Computed values

crystal & symmetry & system & functional & result \\
\hline
Zn0.375Cd0.625Te & P63mc & random alloy & r2SCAN+rVV10 & average Zn–Te nearest-neighbor distance 2.66 Å; average Cd–Te nearest-neighbor distance 2.81 Å \\
Ba3Bi0.5Sb0.5N & P63/mmc & random alloy & r2SCAN+rVV10 & average Ba–Bi nearest-neighbor distance 3.91 Å; average Ba–Sb nearest-neighbor distance 3.90 Å \\
LuHoGe$_{2}$O$_{7}$ & P4$_{1}$2$_{1}$2 & randomly mixed alloy & r²SCAN & average Lu–O nearest-neighbor distance 2.29 Å; average Ho–O nearest-neighbor distance 2.32 Å \\
Ni0.25Fe0.75CO3 & R-3c & random alloy & r2SCAN+U & average Ni–O nearest-neighbor distance 2.09 Å; average Fe–O nearest-neighbor distance 2.14 Å \\
V$_{x}$Ti$_{1-x}$N (x = 0.5) & Fm$\bar{3}$m & randomly mixed alloy & r²SCAN & average V–N nearest-neighbor distance 2.11 Å; average Ti–N nearest-neighbor distance 2.10 Å \\
(V$_{x}$In$_{1-x}$)$_{2}$O$_{3}$ (x = 0.25) & R$\bar{3}$c & randomly mixed alloy & r2SCAN+U & average V–O nearest-neighbor distance 2.07 Å; average In–O nearest-neighbor distance 2.19 Å \\
Nb$_{3}$Te$_{0.25}$Pt$_{0.75}$ & Pm$\bar{3}$n & randomly mixed alloy & r²SCAN & average Nb–Te nearest-neighbor distance 2.92 Å; average Nb–Pt nearest-neighbor distance 2.90 Å \\
(In$_{x}$La$_{1-x}$)$_{2}$O$_{3}$ (x = 0.25) & Ia$\bar{3}$ & randomly mixed alloy & r²SCAN & average In–O nearest-neighbor distance 2.28 Å; average La–O nearest-neighbor distance 2.43 Å \\
Co$_{2}$Fe$_{0.25}$Ti$_{0.75}$Ga & Fm$\bar{3}$m & randomly mixed alloy & r²SCAN & average Co–Fe nearest-neighbor distance 2.47 Å; average Co–Ti nearest-neighbor distance 2.51 Å \\
SnS1.872O0.128 & P-3m1 & random alloy & r2SCAN+rVV10 & average Sn–S nearest-neighbor distance 2.57 Å; average Sn–O nearest-neighbor distance 2.16 Å \\
Cu2Zn0.75Mn0.25SiSe4 & Pmn21 & random alloy & r²SCAN & average Zn–Se nearest-neighbor distance 2.48 Å; average Mn–Se nearest-neighbor distance 2.54 Å \\
La$_{2}$NiPt$_{0.25}$Mn$_{0.75}$O$_{6}$ & P2$_{1}$/c & randomly mixed alloy & r2SCAN+U & average Pt–O nearest-neighbor distance 2.01 Å; average Mn–O nearest-neighbor distance 1.92 Å \\
ZnGe(As$_{1-x}$P$_{x}$)$_{2}$ (x = 0.25) & I$\bar{4}$2d & randomly mixed alloy & r²SCAN & average Zn–As nearest-neighbor distance 2.45 Å; average Zn–P nearest-neighbor distance 2.37 Å; average Ge–As nearest-neighbor distance 2.43 Å; average Ge–P nearest-neighbor distance 2.36 Å \\
Hf$_{x}$Zr$_{1-x}$SiO$_{4}$ (x = 0.25) & I4$_{1}$/amd & randomly mixed alloy & r²SCAN & average Hf–O nearest-neighbor distance 2.19 Å; average Zr–O nearest-neighbor distance 2.20 Å \\
Be$_{x}$Mn$_{1-x}$Se (x = 0.25) & F$\bar{4}$3m & randomly mixed alloy & r²SCAN & average Be–Se nearest-neighbor distance 2.28 Å; average Mn–Se nearest-neighbor distance 2.52 Å \\
Si$_{1-x}$Ge$_{x}$ (x = 0.891) & Fd$\bar{3}$m & randomly mixed alloy & r²SCAN & average NN distance d(Si–Si) 2.38 Å; average Si–Ge nearest-neighbor distance 2.41 Å; average NN distance d(Ge–Ge) 2.45 Å \\
Ca$_{x}$Ce$_{1-x}$Rh$_{2}$ (x = 0.75) & Fd$\bar{3}$m & randomly mixed alloy & r²SCAN & average NN distance d(Ca–Ca) 3.22 Å; average Ca–Ce nearest-neighbor distance 3.29 Å; average Ca–Rh nearest-neighbor distance 3.12 Å; average NN distance d(Ce–Ce) 3.35 Å; average Ce–Rh nearest-neighbor distance 3.09 Å \\
Al$_{x}$Mn$_{1-x}$Sb (x = 0.867) & F$\bar{4}$3m & randomly mixed alloy & r2SCAN+rVV10 & average Al–Sb nearest-neighbor distance 2.67 Å; average Mn–Sb nearest-neighbor distance 2.68 Å \\
CuSc0.9Ga0.1O2 & R-3m & random alloy & r²SCAN & average Sc–O nearest-neighbor distance 2.11 Å; average Ga–O nearest-neighbor distance 2.01 Å \\
AlSb$_{1-x}$N$_{x}$ (x = 0.073) & F$\bar{4}$3m & randomly mixed alloy & r2SCAN+rVV10 & average Al–Sb nearest-neighbor distance 2.66 Å; average Al–N nearest-neighbor distance 2.04 Å \\
LaV$_{x}$Co$_{1-x}$O$_{3}$ (x = 0.5) & Pnma & randomly mixed alloy & r2SCAN+U & average V–O nearest-neighbor distance 1.95 Å; average Co–O nearest-neighbor distance 2.08 Å \\
Ca$_{4}$Bi$_{0.467}$Sb$_{1.533}$O & I4/mmm & randomly mixed alloy & r2SCAN+rVV10 & average Ca–Bi nearest-neighbor distance 3.31 Å; average Ca–Sb nearest-neighbor distance 3.28 Å \\
Mg$_{x}$Ag$_{1-x}$Te (x = 0.75) & P6$_{3}$mc & randomly mixed alloy & r2SCAN+rVV10 & average Mg–Te nearest-neighbor distance 2.78 Å; average Ag–Te nearest-neighbor distance 2.75 Å \\
Lu0.375Gd0.625TaO4 & P2/c & random alloy & r²SCAN & average Lu–O nearest-neighbor distance 2.35 Å; average Gd–O nearest-neighbor distance 2.40 Å \\
V3Si0.75Ir0.25 & Pm-3n & random alloy & r²SCAN & average V–Si nearest-neighbor distance 2.62 Å; average V–Ir nearest-neighbor distance 2.64 Å \\
Ti$_{x}$Zr$_{1-x}$S$_{3}$ (x = 0.1) & P2$_{1}$/m & randomly mixed alloy & r2SCAN+rVV10 & average Ti–S nearest-neighbor distance 2.54 Å; average Zr–S nearest-neighbor distance 2.64 Å \\
Ti$_{x}$Zr$_{1-x}$S$_{3}$ (x = 0.633) & P2$_{1}$/m & randomly mixed alloy & r2SCAN+rVV10 & average Ti–S nearest-neighbor distance 2.53 Å; average Zr–S nearest-neighbor distance 2.63 Å \\
Ba$_{x}$Sr$_{1-x}$O (x = 0.246) & Fm$\bar{3}$m & randomly mixed alloy & r²SCAN & average Ba–O nearest-neighbor distance 2.70 Å; average Sr–O nearest-neighbor distance 2.61 Å \\
Y$_{x}$Ca$_{1-x}$B$_{6}$ (x = 0.75) & Pm$\bar{3}$m & randomly mixed alloy & r²SCAN & average Y–B nearest-neighbor distance 3.01 Å; average Ca–B nearest-neighbor distance 3.02 Å \\
Hg0.257Mg0.743Te & F-43m & random alloy & r2SCAN+rVV10 & average Hg–Te nearest-neighbor distance 2.83 Å; average Mg–Te nearest-neighbor distance 2.79 Å \\
Sr3V0.75Ti1.25O7 & I4/mmm & random alloy & r2SCAN+U & average V–O nearest-neighbor distance 1.94 Å; average Ti–O nearest-neighbor distance 1.96 Å \\
AlSb$_{1-x}$P$_{x}$ (x = 0.745) & F$\bar{4}$3m & randomly mixed alloy & r2SCAN+rVV10 & average Al–Sb nearest-neighbor distance 2.60 Å; average Al–P nearest-neighbor distance 2.39 Å \\